Computed values

| Compound | Symmetry | Case | Theory | Net moment [μB/atom] |
|---|---|---|---|---|
| MnZnS$_{2}$ | Cm, No. 8 | (001) plane strained biaxially by -0.5% | PBE | 0.00 |